DFT results

According to DFT (r2SCAN), an In atom (bonded to 5 O; 3.40 Å from the defect) at an O vacancy (charge 0; the missing O was bonded to 2 In and 2 Ga; nearest metals In at 2.0 Å, Ga at 2.0 Å, Ga at 2.4 Å, In at 2.9 Å and In at 3.4 Å) in a-InGaO (In:Ga = 1:1) (remark: not checked against measurements; a learned potential made the glass; with the core hole its sign may differ) has an initial-state In 1s binding energy relative to the average for indium in the defect-free film of 0.17 eV and an In 1s binding energy shift without final-state effects, relative to the same atom in the absence of the defect of 0.01 eV.
At the r²SCAN+rVV10 level, a shorted capacitor of polar (Pca21) Hf0.5Zr0.5O2 (001) between W(110) electrodes (8 cation planes thick, ordered alloy, bcc W strained to fit the film, abrupt single-domain model, polarization counted from cubic fluorite, polarized from bottom to top, with one added H atom between cation planes 5 and 6 from the bottom, one per 79 Å², neutral cell, planes counted from the interface that the polarization points away from) (remark: not checked against measurements) shows a DOS(EF) of cation plane 1 of 0.11 per eV per cation, a DOS(EF) of cation plane 2 of 0.0064 per eV per cation, a DOS(EF) of cation plane 3 of 0.00035 per eV per cation, a DOS(EF) of cation plane 4 of 3e-05 per eV per cation, a DOS(EF) of cation plane 5 of 5.8e-05 per eV per cation and a DOS(EF) of cation plane 6 of 0.00068 per eV per cation.
At the r²SCAN ΔSCF on r²SCAN+rVV10 geometries level, a C atom (bonded to O and 3 C; one of 4 alike) of intact adsorbed Hf(OtBu)4 on amorphous Al2O3 with a surface OH density of 7.2 nm⁻² (coverage = 0.45/nm2) (remark: not checked against measurements; one small patch, and a learned potential made the glass; the surface is metastable, as it has a lower form; partly dissociated, with a bond stretched by over 18%; a bond of the surface opens) shows a core-level C 1s binding-energy shift (relative to C bonded to O and 3 C in gaseous Hf(OtBu)4) of -0.39 eV, an initial-state part of the C 1s shift (relative to C bonded to O and 3 C in gaseous Hf(OtBu)4) of 0.24 eV and a final-state (screening) part of the C 1s shift (relative to C bonded to O and 3 C in gaseous Hf(OtBu)4) of -0.63 eV.
At the PBEsol on HSE06 geometries level, zirconium substituting for gallium in zinc blende GaP (space group F-43m) (charge state -1, S = 1, approximately Td symmetry) (remark: a mean over unlike nuclei or directions) shows a total spin population on the Ga atoms of 0.48 electrons, a total spin population on the P atoms of 0.61 electrons and a total spin population on the Zr atoms of 0.91 electrons.
At the HSE06 on r²SCAN geometries level, an O atom (bonded to 3 In; 3.15 Å from the defect) at interstitial H (charge -1; as H on metal; nearest metals In at 1.8 Å, In at 2.2 Å, Zn at 2.8 Å, In at 3.2 Å and Ga at 3.4 Å) in amorphous In-Ga-Zn oxide (In:Ga:Zn = 3:2:1) (remark: such values missed their lab check; a learned potential made the glass; usually not the lowest form at this charge) shows an oxygen-17 quadrupolar coupling C_Q of 6.13 MHz.
According to DFT-LDA, Sn-substituted ZrO2 with the tetragonal P42/nmc structure and an Sn cation fraction of 6.25% (epitaxial constraint: polar phase (001), biaxial strain 0%, orientation of lowest energy for this phase, 1 SQS, Zr30Sn2O64) (remark: not checked against measurements) has a min(apc, bpc, cpc) of 5.014 Å, an intermediate pseudocubic lattice parameter of 5.027 Å and a longest pseudocubic axis of 5.217 Å.
At the rev-vdW-DF2 level, MoO2Cl2 on the clean W-terminated WC(0001) surface (coverage 1.14 per nm², reacted: split into MoCl (on W), 2 × O (on W) and Cl (on W), 2 Mo-O and 1 Mo-Cl bonds opened) (remark: the same calculation in r2SCAN+rVV10 missed its lab check; other products may be lower) shows an E_ads for reactive adsorption from the gas phase (negative if exothermic) of -6.04 eV.
According to DFT (r2SCAN), an extra La atom in amorphous Cu50Zr50 (relaxed from the largest voids, mean over sites) (remark: a learned potential made the glass) has a Bader partial charge of lanthanum at rest, not at the saddle point of 0.78 e, a V_Bader(La) at the energy minimum of 22.3 Å3, a μ(La) at the equilibrium site of 0 Bohr magnetons and a relaxed NN distance around La of 2.77 Å.
At the DD-PBE0 on HSE06 geometries level, K on Al's site in wurtzite AlN (space group P63mc) (charge -1, spin 1/2, about Cs symmetry, nucleus: Al with 4 N at 1.87 to 1.90 Å, 4.48 Å from the atom with the most spin, mean of 2 alike) (remark: the sign means little, as η is near 1) shows a quadrupole coupling constant CQ(²⁷Al) of -2.80 MHz.
According to rev-vdW-DF2, an ordered monolayer of the alcohol C18H38O (R-OH → RO* + ½ H2, R = octadecyl) on clean iridium (111) surface (5.24 molecules/nm², 1 per cell) (remark: this kind of calculation missed its lab check; such changes were mostly too negative) has a work function difference (coated minus uncoated) of -1.24 eV.
According to HISS, an unbroken Al-O bond near the interface between amorphous Al2O3 and a single MoS2 layer (2.1 Å into the amorphous Al2O3 from interface 1, total charge 0, reaction: among the atoms of Al-O + HF, a step that breaks Al-O, Al-O, Al-O and O-H and forms Al-O, Al-O and O-H) (remark: one path at one site in one model; a more direct path may be much lower; may include a change elsewhere in the stack; not checked against measurements) has an apparent reaction barrier measured from the isolated neutral site and gaseous HF of 0.63 eV.
At the HSE06-D3(BJ) on r²SCAN+rVV10 geometries level, a parallel bilayer of MgCl2 on GaS in AbbA AbC stacking (site letters run upward, cations lowercase and anions uppercase, layers constrained to equal in-plane lattice constants) (remark: not checked against measurements) shows an electrostatic potential difference (vacuum above minus vacuum below) of 32.3 mV.
According to ωB97M-V/C-PCM//B3LYP-D4, the aqueous cleavage of the Si-O bond of Si(CH3)3-OH (a cluster model of a low-k organosilicate) by OH⁻ (3 further explicit waters, etchant at 1 mol/L, associative path) (remark: this method missed its lab check; the change with temperature is unreliable) has a decadic logarithm of the Eyring–Polanyi rate per bond in s⁻¹ at 80 °C with etchant at 1 mol dm⁻³ of 0.2.
According to LAK on r²SCAN geometries, an O atom (bonded to 2 Ga and 1 Zn; 3.45 Å from the defect) at interstitial H (charge -1; as a hydroxyl; nearest metals Ga at 2.5 Å, Zn at 2.5 Å, Zn at 2.5 Å, Zn at 2.6 Å and Ga at 2.7 Å) in a-GaZnO (Ga:Zn = 2:1) (remark: such values missed their lab check; a learned potential made the glass; metals trap two of the electrons; includes a lasting rearrangement of the glass) has an oxygen-17 quadrupolar coupling C_Q of 5.01 MHz.
At the one-shot HSE06 on r²SCAN+rVV10 orbitals and geometries level, a free-standing (111) film of 6 cation layers cut from polar orthorhombic (Pca21) Hf0.5Zr0.5O2 (polar axis c, Hf and Zr in alternate planes, with 1 × (OH⁻ added on the positive face and H⁺ added on the negative face), doped with 2 La for Hf and 1 O vacancy per 45 Å² cell, dopants in the outermost cation layer at the polarization's positive face) (remark: not checked against measurements; sensitive to the arrangement of H; the k-mesh can miss a band edge) shows a surface ionization energy at the positive end of the polarization of 6.36 eV, a VBM depth below the vacuum level of the negative polar face of 7.03 eV, an electron affinity of the positive polar surface of 0.78 eV, an electron affinity of the negative polar surface of 1.45 eV and a calculated electronic band gap (counting any surface states) of 5.58 eV.
According to RPBE//rev-vdW-DF2, N2H4* → NH2NH* + H* on Ru(10-15) precovered with 1.2 dmbd nm⁻² (1.69 nm² cell, dmbd: 2,3-dimethylbutadiene) has an activation energy from the adsorbed reactant of 0.74 eV and a reverse activation barrier from the separately adsorbed products of 1.17 eV.
According to r²SCAN-D4/SMD//B3LYP-D4 with no outer waters, the aqueous conversion of [Hg(C3H2O4)2(H2O)]²⁻ (distorted seesaw, singlet, ligand bound by 3 carboxyl O) to [Hg(C3H2O4)2]²⁻ (tetrahedral, singlet, ligand bound by 4 carboxyl O) (balanced by liquid water; ligand, in any protonation state: malonate) (remark: not checked against measurements) has a standard-state Gibbs free energy change (25 °C) of 6.8 kJ mol⁻¹.
At the r²SCAN+rVV10 level, TiO2(001) (anatase, initially bare) after HF adsorption to a surface coverage of 0.8 per square nanometer (surface area of 1.28 nm² per cell) (remark: a rebuilt layer, which a real surface needn't reach; the starting surface has a lower form) shows a VBM of the upper half of the slab vs. vacuum of -7.47 eV and a conduction band minimum of the slab's upper half relative to vacuum of -4.92 eV.
According to rev-vdW-DF2, the band of the O-H stretch of hydrogen-bonded OH bonded to Ta (one mode per cell) at the reacting site before the step Ta-O-H* + HfCl4 → Ta-O-HfCl3* + HCl (earlier: TaCl5 binds at O-H and loses Cl as HCl, then H2O replaces the grafted group's Cl with OH, releasing HCl (four times)) on low-cristobalite SiO2(101) (single-silanol coverage: 4.9 nm⁻²) (in-plane cell area of 1.6 nm²) (remark: such values missed their lab check in r2SCAN+rVV10) has a harmonic vibrational wavenumber ν̃ of 3325 cm^-1.
According to r²SCAN with HSE06 band edges, Au on Pb's site in tetragonal PbTiO3 (space group P4mm) (with the pure elements as reservoirs) (remark: not checked against measurements) has a defect formation energy at mid-gap of 3.80 eV and a q minimizing the formation energy E_f(q) at EF = Eg/2 above the VBM of -1 e.
At the DFT (r2SCAN) level, ScN (space group Fm-3m) (stretched along [110], otherwise unconstrained) (remark: past the first instability in r2SCAN) shows a transverse strain perpendicular to the loading direction and to [001] at 37.5% tensile strain of 3.3 %.
According to HISS, a near-interface Ge vacancy, SiO2 on relaxed (001) Si0.25Ge0.75 (9.0 Å into the Si0.25Ge0.75 from interface 2, site bonded to 3 Ge and 1 Si, Fermi level set to the Si0.25Ge0.75 valence-band maximum, relative to Ge) (remark: one site in one model; not converged with the cell's size; not checked against measurements) has a formation energy of the +1 charge state of 4.11 eV, a formation energy of the -2 charge state of 5.23 eV and a formation energy of the -3 charge state of 6.28 eV.
At the RPBE//r²SCAN+rVV10 level, the reaction H* + H* → H2(g) (recombinative desorption; both atoms leave one Si atom) with both atoms from the first of two neighbouring top atoms that aren't dimerised (SiH-H and SiH-H) on hydrogen-passivated silicon (001) 2×1 surface at −1.5% strain parallel to the surface (A = 2.29 nm² per surface cell) (remark: r2SCAN+rVV10 missed its lab check on barriers; a higher saddle may lie on the way) shows an activation energy of the reverse reaction starting from the adsorbed products of 0.04 eV.
According to HSE06 + transition-state theory with a kT/h prefactor, a near-interface Si dangling bond with two C and one N back-bonds at nitrided SiO2 on 4H-SiC(11-20) (0.6 Å into the 4H-SiC from interface 1, total charge 0, reaction: Si• + H2O → Si-OH + H) (remark: one path at one site in one model; the bonds that change differ from those named; the reactants have a lower arrangement; not checked against measurements) has a log10 kf (kf in s⁻¹, ZPE-corrected) at 125 °C of 4.8 and a log10 kf (kf in s⁻¹, ZPE-corrected) at 400 °C of 8.3.